Experiment gives PtTe2 (P-3m1) a density of 10.16 g/cm³ (moncheite). r2SCAN+D4 gives platinum ditelluride (space group No. 164) a crystal density of 9.91 g/cc, a formation energy ΔEcp relative to the most competing phases of -81 meV/atom and a DOS at EF of 0.40 per eV per atom.
r2SCAN+rVV10 gives Ca4As2S (space group No. 227) a crystal density of 2.61 g/cc, a formation energy ΔEcp relative to the most competing phases of 160 meV/atom and a cohesive energy (E_coh) of 4.12 eV/atom.
r2SCAN predicts that the Ba-Pd-In compound Ba3Pd6In5 (space group No. 59) has a crystal density of 7.41 g/cc, a formation energy ΔEcp relative to the most competing phases of 84 meV/atom, a cohesive energy (E_coh) of 3.67 eV/atom and a DOS at EF of 0.50 per eV per atom.
vdW-DF3-opt2 gives TiSe5 (space group Cmcm) a crystal density of 5.11 g/cc, a formation energy ΔEcp relative to the most competing phases of -12 meV/atom and a DOS at EF of 0.01 per eV per atom.